Computed values

Q: What does HSE06 hybrid DFT give for near-interfacial nitrogen vacancy in the Si3N4/GaN(1-100) system (5.2 Å deep in the a-Si3N4 layer measured from interface 2, bonded to 3 Si) (remark: one site in one model; its rebonding leaves an atom further out short of a bond)?
A: The M_tot (spin) for charge state +3 is 0.00 μ_B and the shortest Si–Si internuclear distance across the vacancy with defect charge q = +3 is 3.05 Å.

Task: estimate the LC-ωPBE-D3(BJ)/SMD//B3LYP-D4 result for the aqueous cleavage of the Si-Ge bond of SiH(GeH3)(SiH3)-GeH3 (a cluster model of SiGe) by OH⁻ (3 further explicit waters, etchant at 1 mol/L, associative path) (remark: this method missed its lab check).
Answer: ΔG of the reactant complex vs. separated reactants (25 °C) 29.1 kJ/mol, free energy of the Si–O bond-forming transition state TS1 relative to the isolated reactants at 25 °C 60.5 kJ/mol, free energy of intermediate 1 (adduct) at 25 °C with respect to the separated reactants 43.4 kJ/mol, relative free energy of the bond-cleaved second intermediate bearing a new group on its center (25 °C, sum of isolated reactants set to zero) 46.3 kJ/mol, ΔG‡ for H transfer via TS3 measured from the separated reactants at 25 °C 49.4 kJ/mol and Gibbs free energy of the product complex relative to the separated reactants at 25 °C -32.0 kJ/mol

Q: What does r2SCAN meta-GGA give for Mn on Ti's site in Pb2ZrTiO6 (R3m)?
A: The minimum Mn–O interatomic distance in charge state -2 is 2.07 Å and the off-center displacement of Mn (charge state -2) is 0.04 Å.

Task: estimate the rev-vdW-DF2 result for HCHO* → HCO* + H* on Mo(110) precovered with 10.7 F/nm² (surface cell area 1.12 nm²) (remark: the layer has a lower arrangement that the search missed; the layer rearranges into a higher form than its reference, and a lower one may exist).
Answer: C-H bond length in the transition state (breaking bond) 1.67 Å, absolute value of the transition-state imaginary frequency, frozen slab 874 cm⁻¹, Bader charge on the adsorbate in the transition state (net) -1.04 e and change in forward activation energy on including zero-point energy -0.13 eV

Task: estimate the RPBE//r2SCAN+rVV10 result for the reaction OH* + phenol → OPh* + H2O (surface group's replacement) on hydroxylated bixbyite In2O3(111), OH_br density = 3.4 nm⁻² (br = bridging) (1.78 nm² surface cell) (remark: not checked against measurements; the product isn't quite the equation's).
Answer: reaction energy after desorption of the gaseous product, relative to the separated reactants 0.43 eV, ΔE_rxn from the separated reactants to the adsorbed products, prior to desorption 0.12 eV and desorption energy of the gas-phase product 0.31 eV

Q: What does r2SCAN+rVV10 give for a V_O–F complex near the a-SiO2/1L-MoS2 interface (depth in a-SiO2 = 1.8 Å, relative to interface 1) (remark: one site in one model; includes a wider rearrangement of the stack; not checked against measurements)?
A: The binding energy (positive if bound) relative to interstitial F 6.9 Å into the amorphous SiO2 (Fermi level at the VBM of monolayer MoS2) is 4.08 eV, the binding energy (positive if bound) relative to interstitial F 6.9 Å into the amorphous SiO2 (Fermi level at mid-gap of monolayer MoS2) is 2.83 eV and the binding energy (positive if bound) relative to interstitial F 6.9 Å into the amorphous SiO2 (Fermi level at the CBM of monolayer MoS2) is 1.46 eV.

Task: estimate the r2SCAN+rVV10//rev-vdW-DF2 result for the reaction Cu(acac)2* → Cu(CH3C(O)CHC(CH2)O)(acac)* + H* on Al/Cu-terminated θ-CuAl2(101) (acac: acetylacetonate) (remark: the same calculation in rev-vdW-DF2 missed its lab check; it probably has a faster way to split).
Answer: forward barrier Ea,fwd, referenced to the adsorbed reactant 0.74 eV and apparent activation energy relative to the gas-phase reactant -3.87 eV

Q: What does ωB97M-V/SMD//B3LYP-D4 give for the Si–N bond-breaking reaction between HF and SiF3-N(SiH3)2 (silicon nitride in the cluster approximation) under aqueous conditions (plus 4 explicit H2O, etchant conc. 1 M, proceeding associatively) (remark: this method missed its lab check; the change with temperature is unreliable; rough, as its top isn't a saddle; ωB97M-V's Si-N barriers are far below those from measured etch rates)?
A: The Gibbs free energy barrier at 80 °C (largest rise from the reactants or any preceding minimum) is 43.8 kJ/mol and the decadic logarithm of the Eyring–Polanyi rate per bond in s⁻¹ at 80 °C with etchant at 1 mol dm⁻³ is 6.4.